Simulation summary

HSE06 hybrid DFT gives a neutral vacancy on the N sublattice (site 2 of 8) in InGa4Al3N8 (Cm) (32-atom cell) a computed width of the largest electronic gap close to E_F of 1.865 eV, a computed HOMO-LUMO energy gap ΔE_HL of 0.495 eV, a net magnetic moment of the simulation cell (spin only) of 1 μB and a maximum spin magnetic moment on a single atom of 0.059 μB.
HSE06 hybrid DFT gives a Mo-on-Si substitution (site 1 of 3) in BaSi2 (Pnma) (1 in 16) (remark: doubtful) a computed width of the largest electronic gap close to E_F of 0.434 eV, a computed HOMO-LUMO energy gap ΔE_HL of 0.434 eV and a net magnetic moment of the simulation cell (spin only) of 2 μB. In the lab, undoped BaSi2 (Pnma) shows a band gap of 1.3 eV.
optB86b-vdW+SOC predicts that the UHg2 (11-20) surface (P6/mmm) (5.1 Å film) has a work function φ of 4.26 eV.
DFT-LDA gives a neutral vacancy on the Si sublattice (next to 4 Ge) in Ge10Si3C3 (P3m1) (48-atom cell, from the pure elements) (remark: doubtful: it includes the strain energy of another functional's geometry) an energy of formation of 0.94 eV.
r2SCAN meta-GGA predicts that the ZnGa4Al5 (110) surface (P2/m) (6.1 Å film) (remark: doubtful) has an electronic DOS in a window of about ±0.2 eV centered on the Fermi energy of 0.387 states/eV per atom.
SCAN+rVV10 gives a neutral vacancy on the In sublattice in Mn2Pd4InSn (R-3m) (32-atom cell) an electronic DOS in a window of about ±0.4 eV centered on the Fermi energy of 0.421 states/eV per atom, a spin polarization P close to the Fermi level of -9.03 % and a maximum spin magnetic moment on a single atom of 4.194 μB.
vdW-DF3-opt1 predicts that the (001) surface of WIr8 (I4/mmm) (7.7 Å film) has an electronic DOS in a window of about ±0.2 eV centered on the Fermi energy of 1.275 states/eV per atom.
r2SCAN+SOC predicts that Ba2CaMg3 (P4/mmm) has an electronic DOS in a window of about ±0.4 eV centered on the Fermi energy of 0.898 states/eV per atom.
r2SCAN+SOC predicts that the (0001) surface of NbW2 (P-3m1) (11.0 Å film) has a work function φ of 3.45 eV.
optB88-vdW predicts that Cr2AsPS8 (Cm) has a net spin moment of 0.50 Bohr magnetons per atom.
r2SCAN meta-GGA predicts that CoNiRu2Cu3 (Imm2) has an electronic DOS in a window of about ±0.4 eV centered on the Fermi energy of 0.995 states/eV per atom, a spin polarization P close to the Fermi level of -15.02 %, a maximum spin magnetic moment on a single atom of 1.813 μB and an E_mix (ref. CoNi3Cu3 and CoRu3Cu3, both Imm2) of 61.59 meV atom⁻¹.
HSE12 predicts that a (110) film of MgScGa (about 9 Å thick) has a computed bandgap energy of 0.53 eV.